Calculated properties

rhodium aluminide (RhAl) (Pm-3m), Al-site Y (YAl) by DFT (r2SCAN) → Bader charge of Y 1.55 e, magnetic moment of Y 0 μB, relaxation volume 13.1 Å³, shortest Y-Rh distance 2.69 Å, shortest Y-Al distance 3.03 Å